DFT results

With rev-vdW-DF2, we obtain for the reaction Ni(CO)4* → Ni(CO)3* + CO* on Al/Ni-terminated NiAl(110) precovered with 2.1 C2H5 per nm² (0.94 nm² cell) (remark: this method missed its lab check on clean surfaces' barriers; no saddle was found on the path; it binds differently on the clean surface) an energy of the proposed path's top less that on the clean surface, both relative to the gas of -1.28 eV.